| Compound | Space group | Case | Theory | Distance from the Na atom to its nearest neighbour, Al (charge +2) [Å] | Displacement of the Na atom from the lattice site (charge +2) [Å] | Distance from the Na atom to its nearest neighbour, As (charge 0) [Å] | Displacement of the Na atom from the lattice site (charge 0) [Å] |
|---|---|---|---|---|---|---|---|
| cubic indium aluminum arsenide In₃AlAs₄ | P-43m, No. 215 | Na incorporated on the In sublattice (Na(In)), an ordered alloy | DD-RSH-CAM | 2.77 | 2.61 | 2.74 | 0.38 |